1. V2S5 in P21/m, +0.5% uniaxial strain along [010]: r2SCAN+D3(BJ) lattice constant a 7.487 Å, lattice constant b 4.488 Å, lattice constant c 8.353 Å, density 3.104 g/cm³, mean distance to the nearest neighbour 2.154 Å, shortest distance from V to its first shell of neighbours 2.027 Å; vs experiment: unstrained V2S5 (phase not stated): density 3 g/cm³ (288 to 298 K)